Computed values

Si vacancy near the SiO₂/relaxed Si₀.₂₅Ge₀.₇₅(001) interface, 1.0 Å into the Si0.25Ge0.75 from interface 1, at a site bonded to 1 Ge + 1 O + 2 Si, Fermi level at the VBM of Si0.25Ge0.75, against Si / HISS (remark: one site in one model; a nearby site is lower; a lower state of another sort isn't counted; includes a wider rearrangement of the stack; its rebonding leaves an atom further out short of a bond; not checked against measurements) / formation energy of the defect with charge q = 0: 2.96 eV
a Ge vacancy near the interface of SiO2 on Si0.75Ge0.25(110) strained to Si, 2.9 Å into the Si0.75Ge0.25 from interface 1, at a site bonded to 1 Ge + 3 Si, Fermi level at the VBM of Si0.75Ge0.25, against Ge / HISS (remark: one site in one model; a nearby site is lower; a lower state of another sort isn't counted; not checked against measurements) / formation energy of the defect with charge q = +1: 4.12 eV
Ru₂Al₃ in I4/mmm, Nb diffusing by the vacancy mechanism, replacing aluminum, with an aluminum-site vacancy as its partner / PBEsol on r2SCAN geometries (remark: not checked against measurements; a lower, disordered structure isn't counted; an upper bound; activation energies built on it missed their lab check) / migration barrier within the (001) plane: 1.18 eV / upper bound on the migration barrier for three-dimensional diffusion: 3.88 eV / energy of the highest solute–vacancy exchange transition state above the lowest-energy solute–vacancy pair: 1.07 eV
MgO, Fe at the Mg position, charge +2, spin 2, about D4h symmetry, nucleus: Mg with 6 O at 2.05 to 2.16 Å, 3.01 Å from the atom with the most spin, mean of 8 alike / r2SCAN on HSE06 geometries (remark: the isotropic part lacks core polarization) / isotropic hyperfine constant a(²⁵Mg): -0.17 MHz / axial component b of the ²⁵Mg hyperfine tensor (A∥ = A_iso + 2b): -0.18 MHz
α-Al₂O₃, pair made of Zn at the Al position and an Al vacancy, charge -2, spin 1, about C1 symmetry, nucleus: O with 3 Al at 1.82 to 2.01 Å and 1 Zn at 2.15 Å, 4.92 Å from the atom with the most spin / PBEsol on HSE06 geometries / ¹⁷O isotropic hyperfine coupling constant: -12.4 MHz / uniaxial hyperfine constant b of the oxygen-17 nucleus (A∥ = a + 2b): -11.4 MHz / oxygen-17 quadrupole coupling constant (QCC): 2.31 MHz / net spin within the atom's Voronoi cell: 0.142 electrons
the gas-phase ligand exchange Nb(CH3)3Cl2 + BH3 → NbH(CH3)2Cl2 + BH2CH3 / ωB97M-V//ωB97X-D3(BJ) (remark: not checked against measurements) / H(products) − H(reactants) at 298 K: -25.3 kJ mol⁻¹ / free enthalpy of reaction ΔrG at 100 °C and 1 bar: -36.4 kJ mol⁻¹ / free enthalpy of reaction ΔrG at 200 °C and 1 bar: -39.7 kJ mol⁻¹ / free enthalpy of reaction ΔrG at 300 °C and 1 bar: -43.0 kJ mol⁻¹ / free enthalpy of reaction ΔrG at 400 °C and 1 bar: -46.3 kJ mol⁻¹
[WO(C₆H₆O₇)(OH)(H₂O)](aq), distorted octahedral, doublet, ligand bound by 1 alcohol OH and 2 carboxyl O, protonated at carboxyl O and coordinated alcohol O; ligand, in any protonation state: citrate / ωB97M-V/SMD//B3LYP-D4 with no outer waters / HOMO level: -8.334 eV / lowest unoccupied molecular orbital (LUMO) energy (state may be diffuse): 0.009 eV / solvation energy from a continuum solvent model: -200.1 kJ mol⁻¹ / total dipole μ_tot: 16.90 D
Mo/o-HfO₂/Mo stack in short circuit ((001)-oriented Pca2_1 film, (110)-oriented metal), 8 cation planes thick, bcc Mo strained to fit the film, abrupt single-domain model, polarization counted from cubic fluorite, with 1/2 O removed for each outermost cation at its top interface, polarized toward the top interface / LDA on r2SCAN+rVV10 geometries (remark: not checked against measurements) / out-of-plane electric field in the film (negative when opposite to the polarization): -3.7 MV/cm
amorphous In-Zn oxide (In:Zn = 1:2), Zn atom (bonded to 4 O; 2.75 Å from the defect) at an O vacancy holding two H (charge 0; as two H on metals; the missing O was bonded to 1 In and 3 Zn; nearest metals Zn at 1.8 Å, In at 1.8 Å, Zn at 2.2 Å, Zn at 2.7 Å and In at 3.2 Å) / LAK on r2SCAN geometries (remark: such values missed their lab check; a learned potential made the glass) / ⁶⁷Zn NQCC (C_Q): 25.3 MHz
non-crystalline Ga-Zn oxide of metal composition Ga:Zn = 2:1, O atom (bonded to 3 Ga; 3.87 Å from the defect) at interstitial H (charge +1; as a hydroxyl; nearest metals Ga at 2.4 Å, Zn at 2.5 Å, Zn at 2.6 Å, Ga at 2.8 Å and Ga at 3.1 Å) / HSE06 on r2SCAN geometries (remark: such values missed their lab check; a learned potential made the glass) / electric quadrupole coupling constant C_Q of the O-17 nucleus: 6.55 MHz
hydroxylated m-HfO₂(001) at a bridging OH coverage of 7.6 nm⁻², O atom (bonded to Mo, and to Hf of the surface) of intact adsorbed MoO2Cl2, adsorption density 0.95 nm⁻² / r2SCAN ΔSCF on r2SCAN+rVV10 geometries (remark: not checked against measurements) / O 1s binding energy shift relative to O bonded to Mo in gas-phase MoO₂Cl₂: -2.27 eV / initial-state term of ΔEB(O 1s) relative to O attached to Mo in MoO₂Cl₂ gas: -0.77 eV / screening contribution to the O 1s binding energy shift with respect to O bound to Mo in gaseous MoO₂Cl₂: -1.50 eV
bare NiSi(010), in the setting Pnma, whose b is the shortest axis, C atom (in C2H6Pt; bonded to 3 H and Pt) of reacted Pt(MeCp)Me3 (split into C2H6Pt (on Ni and Si), C6H7 (on Ni and Si) and CH3 (on Si)), coverage 0.89 per nm² / r2SCAN ΔSCF on r2SCAN+rVV10 geometries (remark: its lab check passed, but had no case like this; the thin slab distorts; the surface is metastable, as it has a lower form; other products may be lower) / C 1s BE (vs. EF, one-point calibration to experiment): 283.42 eV
β-Si₃N₄, pair made of antisite Si on the N sublattice and antisite Si on the N sublattice, most stable geometry for each charge state / DD-r2SCAN (remark: not checked against measurements) / algebraically smallest eigenvalue of Pij, the elastic dipole tensor, in the 0 charge state (positive if the crystal expands): 24.8 eV / intermediate eigenvalue of the elastic dipole tensor in charge state 0 (positive for lattice expansion): 66.4 eV / elastic dipole tensor, max. principal value (q = 0, > 0 for expansion): 66.4 eV
a shorted capacitor of polar (Pca21) Hf0.5Zr0.5O2 (001) between Ir(001) electrodes, 8 cation planes thick, ordered alloy, fcc Ir strained to fit the film, abrupt single-domain model, polarization counted from cubic fluorite / self-consistent HSE06 on r2SCAN+rVV10 geometries (remark: not checked against measurements; the electrode is strained by up to 7.4%; an electrode reconstructed; a hybrid is unreliable in the metal) / out-of-plane electric field in the film (negative when opposite to the polarization): 4.9 MV/cm
intermediate in the aqueous cleavage of the Si-N bond of Si(OH)3-NHSi(OH)3 (a cluster model of silicon nitride) by two HF, 3 further explicit waters, etchant at 1 mol/L, its parts already together, associative path; at this point: adduct / B3LYP-D4/C-PCM / Si–N(leaving group) distance: 2.045 Å / Si-F bond length (entering group): 1.692 Å / angle between the newly bound group and the leaving group at the reaction center: 179 °
AlN, pair made of Ti at the Al position and an interstitial H atom, charge -2, spin 1, about Cs symmetry, nucleus: Ti with 1 H at 1.76 Å and 4 N at 2.11 to 2.19 Å, part of the defect and with the most spin / r2SCAN on HSE06 geometries (remark: transition-metal guests' couplings missed their lab check; the orbital term is left out, and may be large; in a test radical the isotropic part was over 25% off the all-electron value) / ⁴⁷Ti anisotropic hyperfine coupling b (A∥ = a + 2b): -1.39 MHz
reaction Ru(C2H5)Cp(CO)2* → Ru(C2H5)Cp(CO)* + CO* on Ru(10-15) precovered with 1.8 (Cp) per nm², cell cross-section 1.69 nm^2 / r2SCAN+rVV10//rev-vdW-DF2 (remark: the same calculation in rev-vdW-DF2 missed its lab check on clean surfaces' barriers) / forward activation barrier from the adsorbed reactant: 0.00 eV / saddle-point energy with respect to the gaseous reactant: -3.55 eV
SiHCl₂ on Co/Si-terminated CoSi(100) with 4.3 preadsorbed PF₃ per nm², cell cross-section 1.17 nm^2 / rev-vdW-DF2 / Bader net charge Q_ads: -0.04 e / work-function difference between the surface with and without the adsorbate: 0.12 eV / highest harmonic vibrational frequency of the adsorbate: 2174 cm⁻¹
a-In–Ga–Zn–O with cation ratio In:Ga:Zn = 1:4:1, O atom (bonded to 1 In and 2 Ga; to 1 In and 3 Ga without the defect; 2.10 Å from the defect) at an O vacancy holding two H (charge 0; as two H on metals; the missing O was bonded to 1 In, 1 Ga and 2 Zn; nearest metals Zn at 1.9 Å, Zn at 2.0 Å, In at 2.2 Å, Ga at 2.3 Å and Ga at 3.6 Å) / r²SCAN (remark: not checked against measurements; a learned potential made the glass; includes a lasting rearrangement of the glass; with the core hole its sign may differ) / ΔEB(O 1s, initial state) with respect to the pristine-film O average: 0.15 eV / initial-state O 1s core-level binding energy shift relative to the same atom in the defect-free structure: 0.22 eV
fcc Cu symmetric tilt Σ5 (310)/[001] GB with Y solute, most stable solute configuration, Γ = 1/0.81 atoms/nm² / r²SCAN / minimum Y-Cu distance from the solute: 2.77 Å / Bader charge of solute Y: 1.69 e / Voronoi polyhedral volume of the Y solute atom: 16.0 Å3
subsurface interstitial H under the stepped Rh(211) surface, the most weakly bound atom of an adsorbed layer of 9.9 H atoms/nm² (7 per cell), with the others left on the surface, most stable site 2.15 to 4.3 Å deep / rev-vdW-DF2 / magnitude of the largest host-atom displacement from all H in the simulation cell: 0.08 Å / total strain energy of the substrate in the simulation cell, arising from all its H atoms: 0.18 eV
bare GaN(101̄0) surface, Si atom (bonded to 2 H and 2 I) of intact adsorbed SiH2I2, adsorption density 1.01 nm⁻² / r2SCAN+rVV10 (remark: at best metastable, as a reacted form is lower) / Si-H bond length (min): 1.47 Å / max. Si-H bond distance: 1.48 Å / silicon–iodine bond length: 2.46 Å / height h above the top non-H atom of the adsorbate-free slab: 3.2 Å
zinc on the Al sublattice at the Σ3 (111)[11̄0] symmetric tilt grain boundary in NiAl with the CsCl structure, 1.76 solute atoms/nm² / PBEsol + Landauer transport (remark: the same calculation in r2SCAN missed its lab check on pure metals' clean boundaries; the solute hardly binds there; the solute's site lies off the boundary plane; may not be converged) / solute-induced increase in specific grain boundary resistance: 0.032 fΩ m² / RA product: 0.712 fΩ m² / electron reflection coefficient R (mean): 43.6 % / G/A (Landauer): 0.6119 ×10¹⁵ S/m²
CH₃(ads) on RuAl(100) with Al termination and a precoverage of 14.9 Al/nm², cell cross-section 1.07 nm^2 / rev-vdW-DF2 (remark: the layer is metastable) / Bader net charge Q_ads: -0.69 e / work-function difference between the surface with and without the adsorbate: 0.02 eV / highest harmonic vibrational frequency of the adsorbate: 3014 cm⁻¹
Sb interstitial in a-SiBCN with 8% H, most stable site in each amorphous cell, cell-averaged / r²SCAN (remark: not checked against measurements; the glass is a bond-switching model; the guest binds to a flaw of the glass in some cells; charge or spin leaves the guest in some cells) / (3+/+) charge transition level above the VBM: 0.45 eV
gaseous Si(OMe)2(OEt), name: ethoxodimethoxosilicon / binary-encounter-Bethe (BEB) theory on G0W0 levels//ωB97X-D3(BJ) (remark: this method missed its lab check) / maximum total ionisation cross section by electron impact: 20.1 Å²
aqueous conversion of [Sn(SO4)(OH)(H2O)2]⁻ (distorted seesaw, singlet, ligand bound by 1 sulfuryl O) to [Sn(SO4)(OH)]⁻ (trigonal pyramidal, singlet, ligand bound by 2 sulfuryl O), balanced by liquid water; ligand, in any protonation state: sulfate / ωB97M-V/SMD//B3LYP-D4 with no outer waters (remark: not checked against measurements) / standard-state Gibbs free energy change (25 °C): -9.4 kJ mol⁻¹
trisilylamine adsorbed on hydroxylated wurtzite ZnO(0001), with 5.6 bridging OH per nm², non-dissociative adsorption, θ = 0.92 nm⁻² / RPBE-D3//r2SCAN+rVV10 (remark: not checked against measurements; the slab has an unscreened polarization field; at best metastable, as a reacted form is lower in r2SCAN+rVV10; a bond of the surface opens) / binding energy to the surface (negative if bound): -1.53 eV
amorphous In-Ga-Zn oxide (In:Ga:Zn = 10:1:1), O atom (bonded to 3 In; 2.62 Å from the defect) at an O vacancy (charge +2; the missing O was bonded to 2 In and 1 Zn; nearest metals Zn at 2.2 Å, In at 2.3 Å, In at 2.9 Å, Ga at 3.0 Å and In at 3.6 Å) / r²SCAN (remark: not checked against measurements; a learned potential made the glass; without the cell's charged background, about 0.2 eV higher per unit of positive charge; with the core hole its sign may differ) / ΔEB(O 1s, initial state) with respect to the pristine-film O average: -0.50 eV / initial-state O 1s core-level binding energy shift relative to the same atom in the defect-free structure: 0.27 eV
a 3-atom Rh cluster on Si(111), with one CH3 on each top Si atom, lowest form found, unreacted with the surface / rev-vdW-DF2 (remark: the same calculation in r2SCAN+rVV10 missed its lab check; may include a change of the surface itself; an atom lies within the surface; the lowest form lies wholly beneath the top layer; the flat form may be barely stable, or a saddle; the flat form isn't level) / binding energy per atom relative to isolated adatoms (positive = bound): 0.67 eV / E_(N−1) + E1 − EN (adsorbed clusters and isolated adatom): 1.31 eV / formation energy per atom relative to the bulk metal: 0.53 eV / binding energy per atom relative to free atoms (positive = bound): 5.58 eV
C-type (bixbyite) In₂O₃(111) without adsorbates, O atom (bonded to C, and to In of the surface) of intact adsorbed acetic acid, adsorption density 0.56 nm⁻² / PBEsol ΔSCF on r2SCAN+rVV10 geometries (remark: not checked against measurements; at best metastable, as a reacted form is lower) / O 1s binding energy shift relative to O bonded to C in gas-phase AcOH: -2.91 eV
B replacing Si at the coincidence interface between tetragonal MoSi₂ (110) and body-centred cubic Ta (110), interfacial solute density of one atom per 1.06 nm², 3:7 surface cells in coincidence at 24.7°, tantalum layer strained by 1.4% and -3.1% / PBEsol (remark: the same calculation in r2SCAN missed its lab check; an idealized interface, with no sites tried inside the Ta; the conductor would break within itself first) / effect of solute on work of separation, per solute atom, Rice-Wang (positive = cohesion-enhancing, negative = embrittling), MoSi₂-side fracture surface carrying the solute: -0.07 eV